ScNbO4 (C2/c), (010) surface, 10.5 Å film; HSE06 (remark: doubtful: the cells may differ in a second way, such as a distortion that only some of them made, so their differences needn't come from the stated change); electron affinity χ: 2.56 eV
cubic Pt7Cu (Fm-3m), Pd-on-Pt substitution (Pd_Pt) (next to 12 Pt), site fraction 1/28; HSE06; ΔE_sub: 0.04 eV
tetragonal LaZnAl2Si (I4mm), Hf-on-La substitution (Hf_La), site fraction 1/9; AM05 (remark: doubtful: it includes the strain energy of another functional's geometry); ΔE_sub: 2.36 eV
tetragonal BaTiO3 (P4mm), Sr-on-Ba substitution (Sr_Ba), Sr doping level: 12.5%; HSE06; calculated width of the largest electronic gap close to EF: 3.375 eV; calculated gap between the highest occupied and lowest unoccupied levels: 3.375 eV [experiment: BaTiO3 (P4mm): band gap = 3.3 eV (n-type)]
ZrTiMoPd (F-43m), neutral Mo vacancy, 32-atom cell, from the pure elements; r²SCAN; defect formation energy: 0.91 eV
CaPtSi (Pnma), (010) surface, 4.3 Å film; HSE06 (remark: doubtful: it includes the strain energy of another functional's geometry); surface energy γ: 0.88 J/m2
ScI3, Lu-on-Sc substitution (Lu_Sc) in a sheet, site fraction 1/8; r2SCAN+D3(BJ)-ATM; calculated width of the largest electronic gap close to EF: 2.517 eV; calculated gap between the highest occupied and lowest unoccupied levels: 2.517 eV
trigonal LaPtSbO6 (P312); GGA-PBEsol; Voigt–Reuss–Hill shear modulus: 52.02 GPa; Hill-averaged Young's modulus: 139.6 GPa; elastic stiffness coefficient c11: 245.6 GPa; elastic stiffness coefficient c12: 139.4 GPa; elastic stiffness coefficient c13: 108.2 GPa
CaMnAsH (P4/nmm), (100) surface, 5.7 Å film; LDA; calculated Eg: 0.00 eV
stannite Cu2CdGeSe4, Pd-on-Ge substitution (Pd_Ge), site fraction 1/5; PET-OMat-S (machine-learned potential); ΔE_sub: 1.13 eV
orthorhombic AuSb (Pnma), (010) face, 7.6 Å thick; r²SCAN; vacuum work function: 4.65 eV
tetragonal YPtAu2 (I4/mmm); r²SCAN; volume per atom: 18.8 Å^3/atom